## ordered Sc0.25Al0.75N (Amm2, orthorhombic), +2% (010) biaxial strain, out-of-plane dimension fixed
DFT-r2SCAN results
strain energy: 11.87 meV/atom
half-trace of the in-plane stress tensor (compression negative): 8.293 GPa

## YBaF5 (P4/mmm, tetragonal), -0.75% biaxial strain parallel to (001)
SevenNet-l3i5 (machine-learned potential) results
strain energy: 0.983 meV/atom
half-trace of the in-plane stress tensor (compression negative): -1.443 GPa

## Pb2Sn2HgS5 (Cm), +0.75% biaxial strain in the (010) plane
DFT-PBEsol results
strain energy: 0.911 meV/atom
half-trace of the in-plane stress tensor (compression negative): 0.780 GPa

## InLiNa2Br2Cl4 (P1, triclinic), uniaxial [100] strain of +1.6%, laterally clamped
DFT-r2SCAN results
strain energy: 0.769 meV/atom
uniaxial stress σ (positive in tension): 0.573 GPa

## Zn2MgSrF8 (Cmmm, orthorhombic), +1.6% biaxial strain parallel to (001)
PET-MAD-S 1.6 (machine-learned potential) results
strain energy: 2.928 meV/atom
half-trace of the in-plane stress tensor (compression negative): 2.199 GPa

## rock-salt strontium oxide (Fm-3m, cubic), [001] axis strained uniaxially by +2.25%
DFT (LDA) results
strain energy: 4.437 meV/atom
uniaxial stress σ (positive in tension): 3.719 GPa

## Al2BeTe3Se (P1, triclinic), uniaxial [100] strain of +3%, laterally clamped
DFT-PBEsol results
strain energy: 4.507 meV/atom
uniaxial stress σ (positive in tension): 1.778 GPa

## ordered Mg0.5Zn0.5Te (P-4m2, tetragonal), -1.5% biaxial strain parallel to (001)
DFT-r2SCAN results
strain energy: 2.351 meV/atom
half-trace of the in-plane stress tensor (compression negative): -0.824 GPa